Computed values

| Compound | Space group | System | Method | Remark | Result |
|---|---|---|---|---|---|
| ZrTaTi6Si8 | Pmm2 | at 8 GPa | r²SCAN | - | electronic DOS in a window of about ±0.4 eV centered on the Fermi energy 0.516 states/eV per atom |
| Ti2W2NiCu3 | I4mm | - | EAM (force field) | doubtful: it relaxed to a cell whose proportions differ from the given one's by over 8% | Hill-averaged shear modulus GH 65.53 GPa; Young's modulus (Voigt–Reuss–Hill average) 173.2 GPa; C11 285.6 GPa; C12 81.08 GPa; C13 135.2 GPa; C33 188.0 GPa |
| NbNO5 | P4/nmm | - | PBEsol | doubtful | average electron effective mass 0.71 m0 |
| CuAl5 | Pmmn | - | EAM (force field) | - | lowest Γ-point phonon frequency excluding acoustic modes (imaginary reported as negative) 51.67 cm-1 |
| TaVO5 | Pmc2_1 | - | rSCAN | - | computed E_gap 1.9 eV |
| InGaAl4N6 | P3m1 | biaxially strained by +1.5% in the (0001) plane | PBEsol | - | directionally averaged hole effective mass (harmonic mean) 0.783 m0; E_strain 5.945 meV/atom; mean in-plane stress (negative in compression) 5.573 GPa |
| Mo4S4SeTe3 | P3m1 | +4.5% shear deformation between [11-20] and [1-100] | PBE+D3(BJ) | - | E_strain 9.103 meV/atom; shear stress τ 3.165 GPa |
| orthorhombic palladium monogermanide | - | uniaxial strain ∥ [100]: +1% | PBE | - | electronic DOS in a window of about ±0.2 eV centered on the Fermi energy 0.277 states/eV per atom; E_strain 0.120 meV/atom; uniaxial stress (tension positive) 0.552 GPa |